First-principles data

Crystal; Case; Method; Remark; Result
isolated neutral Ca–Hg diatomic system; lowest electronic state found, classical scattering, repulsive part of the potential, vs. center-of-mass energy; scalar-relativistic CCSD(T); not checked against measurements; σ_m at 100 eV 4.72 Å²
isolated neutral B–Fe diatomic system; lowest electronic state found, classical scattering, repulsive part of the potential, vs. center-of-mass energy; scalar-relativistic ωB97M-V; not checked against measurements; "σ_m at 100 eV 1.73 Å²; σ_m at 300 eV 0.982 Å²; σ_m at 1000 eV 0.431 Å²; σ_m at 3000 eV 0.174 Å²"
an isolated pair of neutral B and Ne atoms; lowest electronic state found, classical scattering by the repulsive part of the potential, by centre-of-mass energy; scalar-relativistic PBE0; not checked against measurements; "σ_m at 100 eV 1.28 Å²; σ_m at 300 eV 0.671 Å²; σ_m at 1000 eV 0.246 Å²; σ_m at 3000 eV 0.0793 Å²"
isolated neutral Ar–As diatomic system; lowest electronic state found, classical scattering, repulsive part of the potential, vs. center-of-mass energy; scalar-relativistic PBE0; not checked against measurements; "σ_m at 100 eV 3.86 Å²; σ_m at 300 eV 2.22 Å²; σ_m at 1000 eV 1.08 Å²; σ_m at 3000 eV 0.526 Å²"
isolated neutral Al–Tc diatomic system; lowest electronic state found, classical scattering, repulsive part of the potential, vs. center-of-mass energy; scalar-relativistic r2SCAN; not checked against measurements; "σ_m at 100 eV 3.65 Å²; σ_m at 300 eV 2.18 Å²; σ_m at 1000 eV 1.06 Å²; σ_m at 3000 eV 0.507 Å²"
isolated neutral V–Ga diatomic system; lowest electronic state found, classical scattering, repulsive part of the potential, vs. center-of-mass energy; scalar-relativistic PBE0; not checked against measurements; "σ_m at 100 eV 3.60 Å²; σ_m at 300 eV 2.15 Å²; σ_m at 1000 eV 1.09 Å²; σ_m at 3000 eV 0.564 Å²"
an isolated pair of neutral F and W atoms; lowest electronic state found, classical scattering by the repulsive part of the potential, by centre-of-mass energy; scalar-relativistic PBE0; not checked against measurements; "σ_m at 100 eV 2.91 Å²; σ_m at 300 eV 1.81 Å²; σ_m at 1000 eV 0.971 Å²; σ_m at 3000 eV 0.480 Å²"
an isolated pair of neutral Pt and Hg atoms; lowest electronic state found, classical scattering by the repulsive part of the potential, by centre-of-mass energy; scalar-relativistic LDA; not checked against measurements; "σ_m at 100 eV 5.88 Å²; σ_m at 300 eV 3.94 Å²; σ_m at 1000 eV 2.33 Å²; σ_m at 3000 eV 1.36 Å²"
isolated neutral Li–Lu diatomic system; lowest electronic state found, classical scattering, repulsive part of the potential, vs. center-of-mass energy; scalar-relativistic ωB97M-V; not checked against measurements; "σ_m at 100 eV 2.13 Å²; σ_m at 300 eV 1.11 Å²; σ_m at 1000 eV 0.502 Å²; σ_m at 3000 eV 0.213 Å²"
isolated neutral Br–Sr diatomic system; lowest electronic state found, classical scattering, repulsive part of the potential, vs. center-of-mass energy; scalar-relativistic LDA; not checked against measurements; "σ_m at 100 eV 4.92 Å²; σ_m at 300 eV 2.92 Å²; σ_m at 1000 eV 1.51 Å²; σ_m at 3000 eV 0.796 Å²"
isolated neutral P–Xe diatomic system; lowest electronic state found, classical scattering, repulsive part of the potential, vs. center-of-mass energy; scalar-relativistic r2SCAN; not checked against measurements; "σ_m at 100 eV 4.72 Å²; σ_m at 300 eV 2.71 Å²; σ_m at 1000 eV 1.34 Å²; σ_m at 3000 eV 0.632 Å²"
isolated neutral Ba–Pb diatomic system; lowest electronic state found, classical scattering, repulsive part of the potential, vs. center-of-mass energy; scalar-relativistic Hartree-Fock; not checked against measurements; "σ_m at 100 eV 6.66 Å²; σ_m at 300 eV 4.19 Å²; σ_m at 1000 eV 2.41 Å²; σ_m at 3000 eV 1.34 Å²"
isolated neutral S–Te diatomic system; lowest electronic state found, classical scattering, repulsive part of the potential, vs. center-of-mass energy; scalar-relativistic r2SCAN; "not checked against measurements; the basis may hold a barely bound electron too tightly"; σ_m at 3000 eV 0.645 Å²
isolated neutral C–K diatomic system; lowest electronic state found, classical scattering, repulsive part of the potential, vs. center-of-mass energy; scalar-relativistic ωB97M-V; not checked against measurements; "σ_m at 100 eV 2.05 Å²; σ_m at 300 eV 1.13 Å²; σ_m at 1000 eV 0.452 Å²; σ_m at 3000 eV 0.174 Å²"
isolated neutral Li–F diatomic system; lowest electronic state found, classical scattering, repulsive part of the potential, vs. center-of-mass energy; scalar-relativistic LDA; not checked against measurements; "σ_m at 100 eV 0.932 Å²; σ_m at 300 eV 0.388 Å²; σ_m at 1000 eV 0.134 Å²; σ_m at 3000 eV 0.0402 Å²"
isolated neutral Rb–Bi diatomic system; lowest electronic state found, classical scattering, repulsive part of the potential, vs. center-of-mass energy; scalar-relativistic PBE0; not checked against measurements; "σ_m at 100 eV 5.87 Å²; σ_m at 300 eV 3.65 Å²; σ_m at 1000 eV 2.05 Å²; σ_m at 3000 eV 1.11 Å²"